First-principles data

WN (P-3m1), neutral W vacancy, 36-atom cell / PBEsol / density of states N(E) averaged over approximately E_F ± 0.4 eV 0.409 states/eV per atom
Ga2Al2As3Sb (R3m), (11-20) surface, 10.4 Å film / PBE / electron affinity 4.2 eV
Cd3S2Se (P3m1, no. 156) / HSE06@PBE / computed largest energy gap near the Fermi level 1.463 eV / computed HOMO-LUMO gap 1.463 eV
MnFe2Ni2 (I4mm, no. 107) / PBE / density of states N(E) averaged over approximately E_F ± 0.4 eV 1.380 states/eV per atom / spin polarization near the Fermi level 0.73 % / largest atomic spin magnetic moment 2.330 μ_B
chalcopyrite silver selenogallate (I-42d, no. 122), (110)-oriented surface, thickness t = 8.4 Å / PBEsol / electron affinity 4.3 eV
YLuSc2O6 (R3) / LDA (remark: doubtful: it includes the strain energy of another functional's geometry) / energy relative to the composition-weighted average of YSc3O6 and YLu3O6 in their R3 forms 11.84 meV per atom
RuNiSi4 (P4/mmm, no. 123) / PBE / B_0 157 GPa
ordered AlP0.5As0.5 (R3m, no. 160), v_Al (q = 0) (next to 1 As and 3 P), 52-atom supercell, referenced to the pure elements / PBE (remark: doubtful) / defect formation energy 4.7 eV
PtSTe (P3m1, no. 156), (11-20)-oriented surface, thickness t = 9.6 Å / r2SCAN (remark: doubtful) / density of states N(E) averaged over approximately E_F ± 0.2 eV 0.273 states/eV per atom
titanium orthosilicate (Pmc2_1, no. 26) / PBEsol / lowest optical phonon frequency at Γ (imaginary shown as negative) 36.54 cm⁻¹ / mean high-frequency relative permittivity 2.736 / static refractive index n(0) averaged over directions 1.654
mercury(II) telluride (F-43m, no. 216), (110)-oriented surface, thickness t = 7.1 Å / PBE / E_surf 0.1 J/m^2
PtCuAsS2 (Cmc21) / r2SCAN (remark: doubtful: the average over energy may be far from the value at the Fermi level itself, and can even change the other way) / density of states N(E) averaged over approximately E_F ± 0.4 eV 0.181 states/eV per atom